{"formula": "C15 LuRh2", "sg": "Fd-3m", "case": "(111) surface, ending in half a plane of Lu over 3 Rh", "xc": "r²SCAN", "work function [eV]": 3.25}
{"formula": "BaCdSb2", "sg": "I4/mmm", "case": "(105) slab, terminated by half a plane of Sb over Cd", "xc": "r2SCAN+rVV10", "outer atoms move out from slab middle (Sb) [Å]": -0.17}
{"formula": "MnSi2", "sg": "P4/mmm", "case": "(101) slab, terminated by Si over Mn", "xc": "r²SCAN", "tensile surface stress averaged over directions [N/m]": -1.2}
{"formula": "ordered GeTe0.5Se0.5", "sg": "R-3m", "case": "(0001) slab, terminated by half a plane of Ge over Te, from the bulk band edges", "xc": "r²SCAN", "electron affinity [eV]": 3.96}
{"formula": "Ta2PtSe2S4", "sg": "C2/m", "xc": "r2SCAN+rVV10", "exfoliation energy [meV/Å²]": 21.6, "exfoliation energy [meV/atom]": 73, "layer states at Fermi level [per eV per atom]": 0.16, "layer band overlap [eV]": 0.30, "layer work function [eV]": 5.41}
{"formula": "wurtzite AlN", "sg": "P63mc", "case": "interstitial Zn (Zn_i) diffusion, charge state 0", "xc": "HSE", "migration barrier (within the (0 0 1) plane) [eV]": 0.41}
{"formula": "half-Heusler MnNiSb", "sg": "F-43m", "xc": "r²SCAN", "states at Fermi level with spin-orbit coupling [per eV per atom]": 0.29}
{"formula": "SrRhPt", "sg": "Imma", "case": "(001) slab, terminated by half a plane of Pt over Sr", "xc": "r²SCAN", "tensile surface stress averaged over directions [N/m]": 2.0}
{"formula": "RbSbBrF3", "sg": "P-1", "case": "Sn_Sb, Δμ at the growth limit of lowest defect ΔHf", "xc": "r2SCAN with HSE06 band edges", "formation energy with Fermi level in mid gap [eV]": 0.65}
{"formula": "C24H20BNa", "sg": "I-42m", "case": "(110) slab, terminated by H over C, from the bulk band edges", "xc": "r2SCAN+rVV10", "electron affinity [eV]": 1.53}
{"formula": "4H-SiC", "case": "(N_C + S_C) complex", "xc": "HSE", "binding energy (positive if they attract) (Fermi level at the valence band's top) [eV]": -0.90, "binding energy (positive if they attract) (Fermi level at mid-gap) [eV]": -0.90, "binding energy (positive if they attract) (Fermi level at the conduction band's bottom) [eV]": 0.44, "binding energy (positive if they attract) (between neutral defects) [eV]": 0.44}
{"formula": "Ca5Ga6O14", "sg": "Cmc21", "case": "(100) slab, terminated by 2 O over CaGa, from the bulk band edges", "xc": "r²SCAN", "ionization energy [eV]": 5.76}
{"formula": "CrB-type YGe", "case": "(001) slab, terminated by YGe over YGe", "xc": "r²SCAN", "surface energy [J/m2]": 1.11}
{"formula": "In2Te", "sg": "P-3m1", "xc": "r2SCAN+rVV10", "states at Fermi level with spin-orbit coupling [per eV per atom]": 0.32}
{"formula": "Sr3FeRhO7", "sg": "I4mm", "xc": "r²SCAN", "volume [Å³/atom]": 12.7}
{"formula": "ErCuGe", "sg": "P63mc", "case": "(10-12) slab, terminated by half a plane of Cu over Ge", "xc": "r²SCAN", "work function [eV]": 4.12}